formula, case, functional, remark, result
"Si(100)-2×1:H, with a single H on every dimer atom", "tricarbonyl(trimethylenemethane)ruthenium adsorbed on a full inhibitor layer of butylphosphonic acid (bound by BuPO3H2 + H* → PC4H10O3* + H2; 5.1 per nm²), less one molecule per cell,, slab cell with a surface area of 1.18 nm²", transition-state theory on rev-vdW-DF2//r2SCAN+rVV10, not checked against measurements; with estimated vibrations, decadic logarithm of the molecular desorption rate constant in s⁻¹ at 150 °C 12.9
amorphous Al2O3 with 7.2 OH per nm², "Mo(CO)6 adsorbed on a full inhibitor layer of hexanethiol (bound by HexSH + OH* → C6H13S* + H2O; 4.5 per nm²), 1.11 nm² cell", transition-state theory on optB88-vdW//r2SCAN+rVV10, not checked against measurements; one patch of a glass that a learned potential made; the slab has a lower form; with estimated vibrations, decadic logarithm of the molecular desorption rate constant in s⁻¹ at 150 °C 10.3; decadic logarithm of the molecular desorption rate constant in s⁻¹ at 250 °C 11.5; decadic logarithm of the molecular desorption rate constant in s⁻¹ at 350 °C 12.3
bare Ru(0001) surface, "inhibitor layer of pyridine (bound by pyridine → pyridine*), 1.57 nm² supercell, coverage of 0.6 molecules/nm²", transition-state theory on optB88-vdW//r2SCAN+rVV10, r2SCAN+rVV10 missed its lab check on layers' densities and losses, decadic logarithm of the molecular desorption rate constant in s⁻¹ at 150 °C -8.4; decadic logarithm of the molecular desorption rate constant in s⁻¹ at 250 °C -3.3; decadic logarithm of the molecular desorption rate constant in s⁻¹ at 350 °C 0.0; decadic logarithm of the molecular desorption rate constant in s⁻¹ at 450 °C 2.5
bare TiN(100), "tricarbonyl(trimethylenemethane)ruthenium adsorbed on a full inhibitor layer of pyridine (bound by pyridine → C5H4N* + ½ H2; 4.5 per nm²), less one molecule per cell,, 1.78 nm² cell", transition-state theory on optB88-vdW//r2SCAN+rVV10, not checked against measurements; with estimated vibrations, decadic logarithm of the molecular desorption rate constant in s⁻¹ at 150 °C 11.7; decadic logarithm of the molecular desorption rate constant in s⁻¹ at 250 °C 12.9
a-SiO2 (4.1 OH/nm²), "pentakis(dimethylamido)tantalum adsorbed on a full inhibitor layer of (dimethylamino)trimethylsilane (bound by SiMe3(NMe2) + H* → SiC3H9* + C2H7N; 2.8 per nm²), less one molecule per cell,, slab cell with a surface area of 1.45 nm²", transition-state theory on ωB97M-V//r2SCAN+rVV10, not checked against measurements; one patch of a glass that a learned potential made; the slab has a lower form; with estimated vibrations, decadic logarithm of the molecular desorption rate constant in s⁻¹ at 150 °C 11.2; decadic logarithm of the molecular desorption rate constant in s⁻¹ at 250 °C 12.8
bare W(110), "(cyclopentadienyl)tris(dimethylamido)hafnium adsorbed on a full inhibitor layer of hexanethiol (bound by HexSH → C6H13S* + ½ H2; 6.1 per nm²), less one molecule per cell,, 1.48 nm² cell", transition-state theory on rev-vdW-DF2//r2SCAN+rVV10, not checked against measurements; the reference layer relaxed to a lower form; with estimated vibrations, decadic logarithm of the molecular desorption rate constant in s⁻¹ at 150 °C 12.3
clean C54-TiSi2(001), "tricarbonyl(trimethylenemethane)ruthenium adsorbed on a full inhibitor layer of pyridine (bound by pyridine → C5H4N* + H*; 3.8 per nm²), less one molecule per cell,, slab cell with a surface area of 1.57 nm²", transition-state theory on rev-vdW-DF2//r2SCAN+rVV10, not checked against measurements; the slab has a lower form; with estimated vibrations, decadic logarithm of the molecular desorption rate constant in s⁻¹ at 150 °C 12.1
"amorphous Si3N4, surface groups: 4.3 NH2/nm² + 4.3 NH/nm²", "tetrakis(dimethylamido)hafnium adsorbed on a full inhibitor layer of benzotriazole (bound by benzotriazole + NH2* → C6H4N3* + NH3; 3.4 per nm²), slab cell with a surface area of 1.16 nm²", transition-state theory on optB88-vdW//r2SCAN+rVV10, not checked against measurements; one patch of a glass that a learned potential made; the slab has a lower form; with estimated vibrations, decadic logarithm of the molecular desorption rate constant in s⁻¹ at 150 °C 9.1; decadic logarithm of the molecular desorption rate constant in s⁻¹ at 250 °C 11.1; decadic logarithm of the molecular desorption rate constant in s⁻¹ at 350 °C 12.3